DFT results

formula, space group, case, method, remark, result
"Ge(111), with one Br on each top Ge atom", -, "etch step (*Ge)2GeBr2 + Cl(g) → (*Ge)GeBr2Cl + *Ge• (Cl• breaking the Ge-Ge back bond; once the site has reacted with 1 Br2), 1.25 nm² cell", HSE06-D3(BJ)//r2SCAN+rVV10, not checked against measurements; an adsorbed atom starts beneath the surface; includes the strain of a crowded layer; its electronic state is in doubt; other bonds change too; without the halogen atom's spin-orbit coupling, reaction energy referenced to the separated reactants -4.45 eV
one Ir adatom on the clean monoclinic WO3(001) surface, -, unreacted with the surface, rev-vdW-DF2, the same calculation in r2SCAN+rVV10 missed its lab check; an atom lies within the surface, binding energy relative to the free atom (positive = bound) 4.04 eV
gas-phase adduct of SiHCl2OH with H2O preceding protonolysis to SiCl2(OH)2 and H2, -, singlet, PW6B95-D3(BJ)//ωB97X-D3(BJ), not checked against measurements, enthalpy relative to the separated reactants at 298 K -27.2 kJ mol⁻¹
α-quartz SiO2, P3221, "Ge on Si's site next to Hf on Si's site, charge -1, spin 1/2, about C1 symmetry, nucleus: O with 1 Si at 1.59 Å and 1 Ge at 1.83 Å, 1.83 Å from the atom with the most spin", PBEsol on HSE06 geometries, "a lower, rearranged state exists", ¹⁷O hyperfine coupling (Axx + Ayy + Azz)/3 -131 MHz; ¹⁷O dipolar hyperfine coupling T (A∥ = a_iso + 2T) -19.9 MHz; ¹⁷O nuclear quadrupole coupling e²Qq/h -4.43 MHz; spin-up minus spin-down electron count in the atom's Voronoi cell 0.134 electrons
bixbyite In2O3, Ia-3, "Mo on In's site next to a vacancy of In, charge +1, spin 1/2, on the In site with 6 O at a mean 2.18 Å and the In site with 6 O at a mean 2.19 Å, about C1 symmetry, nucleus: Mo with 6 O at 1.75 to 2.20 Å, part of the defect, 5.45 Å from the atom with the most spin", DD-PBE0 on HSE06 geometries, transition-metal guests' couplings missed their lab check; this charge is never the stable one, ⁹⁵Mo Fermi-contact hyperfine constant 0.01 MHz; anisotropic ⁹⁵Mo hyperfine constant b (A∥ = a + 2b) -0.03 MHz
amorphous InZnO_x (In/Zn = 2/1), -, "O atom (bonded to 4 In; 3.00 Å from the defect) at an O vacancy with one H 3.7 Å away (charge -1; as H on metal; the missing O was bonded to 1 In and 2 Zn; the metals nearest to the vacant site are Zn at 1.7 Å, In at 1.8 Å, Zn at 1.8 Å, Zn at 3.0 Å and In at 3.4 Å)", r²SCAN, "not checked against measurements; a learned potential made the glass; it may ionize in a larger cell; metals trap two of the electrons, and in HSE06 such forms are almost never as stable as charge +1; without the cell's charged background, about 0.2 eV higher per unit of positive charge; with the core hole its sign may differ", initial-state O 1s core-level shift (CLS) from the mean O binding energy in the defect-free film -0.08 eV; initial-state ΔBE(O 1s) vs. the same atom without the defect -0.31 eV
RuCl2(CO)3* → RuCl2(CO)2* + CO* on CH3/Ru(0001) (CH3 precoverage = 3.9 nm⁻²), -, 1.02 nm² cell, r2SCAN+rVV10//rev-vdW-DF2, the same calculation in rev-vdW-DF2 missed its lab check on clean surfaces' barriers; it may split as it lands, "ETS − EIS, with the adsorbed reactant as initial state 0.20 eV"
short-circuited TiN(111)/ZrO2(001)/TiN(111) capacitor with a polar Pca2_1 film and Ti-terminated electrodes, -, "8 cation planes thick, rock-salt TiN strained to fit the film, abrupt single-domain model, polarization counted from cubic fluorite, with 1/2 N added for each outermost cation at its top interface", PBEsol on r2SCAN+rVV10 geometries, "not checked against measurements; a band edge is near the Fermi level in r2SCAN+rVV10, so carriers may spill into the film; electrons in the film probably pin an interface's barrier; such voltages were far off in lab checks, mostly with the wrong sign", internal bias voltage at zero displacement field (top minus bottom electron barrier height) 0.11 V
alpha-Al2O3, R-3c, "Hf on Al's site next to Mg on Al's site, in its lowest form at each charge", DD-r2SCAN, the supercell may bias an open shell's anisotropy; not checked against measurements, "minimum principal component of the elastic dipole tensor, charge state -1, Fermi level at the valence band maximum (positive for expansion) 14.2 eV; middle eigenvalue of the elastic dipole tensor, charge state -1, EF at the valence band maximum (positive for lattice expansion) 35.2 eV; highest elastic dipole principal value for the defect with charge -1, Fermi level at the top of the valence band (expansion positive) 35.2 eV"
one Sr atom on free-standing monolayer 1H-WS2 with a vacancy of one W and all its six S neighbours, -, -, HSE06+rVV10 on r2SCAN+rVV10 geometries, the same calculation in r2SCAN+rVV10 missed its lab check; the empty opening is metastable, "adsorption energy at the most stable site, relative to the isolated atom (positive = bound) 5.51 eV; energy at the penetration transition state, referenced to the free atom -4.64 eV; relative energy of the deepest site (zero: adatom on pristine sheet) -4.47 eV; transition-state energy for passing through the sheet, relative to an adatom on the pristine sheet -3.60 eV"
amorphous indium gallium zinc oxide with an atomic ratio of In:Ga:Zn = 2:1:2, -, "O atom (bonded to 2 In and 1 Zn; 3.73 Å from the defect) at interstitial H (charge -1; as a hydroxyl; nearest metals In at 2.6 Å, Zn at 2.6 Å, Zn at 2.6 Å, In at 2.7 Å and In at 2.8 Å)", HSE06 on r2SCAN geometries, "such values missed their lab check; a learned potential made the glass; it may ionize in a larger cell; metals trap two of the electrons, and in HSE06 such forms are almost never as stable as charge +1", ¹⁷O quadrupole coupling constant (C_Q) 3.30 MHz
amorphous In-Ga-Zn oxide (In:Ga:Zn = 5:1:6), -, "Ga atom (bonded to 4 O; 2.71 Å from the defect) at interstitial H (charge +1; as a hydroxyl; nearest metals Zn at 2.4 Å, Zn at 2.4 Å, In at 2.6 Å, Ga at 2.7 Å and In at 2.9 Å)", HSE06 on r2SCAN geometries, such values missed their lab check; a learned potential made the glass, C_Q(⁷¹Ga) 9.2 MHz
HfO2, Pca21, "C on O's site next to N on O's site, charge +3, at a 3-fold site of O, C1 symmetry, local vibrational mode: the highest of 2, shared by the defect's C and N", PBEsol at r2SCAN's lattice, "its lab check passed, but had no case like this; the structure may be metastable in r2SCAN", vibrational frequency in the harmonic approximation 1521 cm^-1
tantalum arsenide, No. 109, "free-standing 0.59 nm thick (001) film, 4 atomic layers, unlike faces with the top one Ta-terminated, with 8.4 N atoms/nm² adsorbed in an ordered layer on the top face", RPBE on rescaled r2SCAN geometries, this method missed its lab check on elements' work functions, average work function of the top and bottom surfaces 5.66 eV
surface-fluorinated monoclinic ZrO2(-111) (F coverage: 18.0 atoms/nm²), -, "reaction Zr(CF3COO)3* + F* + CF3COOH(g) → Zr(CF3COO)4* + HF(g) at a top Zr atom (originally bonded to 6 F; already out on the surface, 6.4 Å from its lattice site), in a rebuilt form of the surface, 1.33 nm² cell", ωB97M-V//r2SCAN+rVV10, "not checked against measurements; crowded by its periodic images; includes a rearrangement of the surface; the surface has many rebuilt forms, and lower ones may exist; the surface is metastable, as it has a lower form", energy change on ligand uptake -0.63 eV
"surface reaction SiH3N(CH3)2* → SiH2N(CH3)2* + H* over PtSi(011), Si-terminated, axes b < a < c, with a preadsorbed Cl density of 6.3 per nm²", -, 1.58 nm² cell, RPBE//rev-vdW-DF2, "the reactant is unbound in this method, so this means little", "ETS − EIS, with the adsorbed reactant as initial state 2.20 eV"
oxidative attack of aqueous HO2⁻ on the Si–Ge bond of the Si(GeH3)2F–GeH3 cluster model of SiGe, -, "3 further explicit waters, etchant at 1 mol/L, multistep oxidation", PBE0-D3(BJ)/SMD//B3LYP-D4, this method missed its lab check; the change with temperature is unreliable; another of the molecules may react from a side branch more easily; ωB97M-V's barriers for Ge and SiGe are far above those from measured etch rates, log10 of the per-bond transition state theory rate in s⁻¹ at 80 °C in 1 M etchant 7.5
CuCl + GeH4 → CuH + GeH3Cl (gas-phase ligand exchange), -, -, r2SCAN-D4//ωB97X-D3(BJ), not checked against measurements; the saddle lies below the separated products, H(TS) − H(separated reactants) at 298 K on the singlet (S = 0) surface -36.7 kJ mol⁻¹
near-interface P_Si in SiO2/4H-SiC (polar faces), -, "0.8 Å into the 4H-SiC from interface 1, the Si face, (0001), of 4H-SiC against SiO2", HSE, one site in one model; shallow levels aren't counted, stable charge state q at EF = EV (4H-SiC) 1 e; thermodynamically stable charge state with the Fermi level at the 4H-SiC CBM -1 e
V_As–F complex near the interface of Al2O3 with As-terminated GaAs(001), -, "0.7 Å into the GaAs from interface 1, the upper As-terminated (001) face of GaAs against Al2O3", TASK, one site in one model; a metastable level in HSE06; its depth differs with its charge; the same calculation in HSE06 missed its lab check, "E(+2/+1) − EV, with EV of GaAs 0.40 eV"
2H-stacked WSe2 (P63/mmc) in which tellurium substitutes for 2.08% of the selenium atoms (impurity density 6.7×10²⁰ cm⁻³), -, "bulk layered crystal, periodic array of neutral dopants, at the undoped r2SCAN+rVV10 lattice, no spin-orbit coupling", TASK on r2SCAN+rVV10 geometries, the same calculation in HSE06 missed its lab check, "calculated bandgap shift upon doping, measured between the host-like band edges -0.018 eV"
one oxygen atom introduced into the amorphous VN structure, -, "begun with parallel moments, mean over cells, no tunneling", PBEsol + harmonic transition-state theory, "not checked against measurements; a most stable site has a host atom moved to another place, and a lower one may have been missed; the magnetic state may change with the impurity at a site; the glass itself settled at a site, which makes this unsure; mostly host atoms move at a saddle, so the prefactor is poor; leaves out a cell with no converged saddle; for H in metallic glasses such barriers are mostly above the measured ones; a learned potential made the glass; may be off by several orders of magnitude", log10 of the diffusion coefficient in m²/s at 25 °C -53.5; log10 of the diffusion coefficient in m²/s at 100 °C -44.0; log10 of the diffusion coefficient in m²/s at 400 °C -27.3
cobalt disilicide, No. 225, "free-standing 0.6 nm diameter [100] nanowire, 12 atoms per repeat, as Co4Si8, 300 K, current along the wire", RPBE on rescaled r2SCAN geometries, not checked against measurements; partly reconstructed from the ideal cut, Sharvin conductance at a Fermi-level offset of +0.1 eV 0.810 G₀
Ga2O3 (amorphous), -, "O atom (bonded to 3 Ga; 3.12 Å from the defect) at interstitial H (charge +1; as a hydroxyl; nearest metals Ga at 2.5 Å, Ga at 2.5 Å, Ga at 2.6 Å, Ga at 2.8 Å and Ga at 2.8 Å)", HSE06 on r2SCAN geometries, such values missed their lab check; a learned potential made the glass, ¹⁷O quadrupole coupling constant (C_Q) 5.70 MHz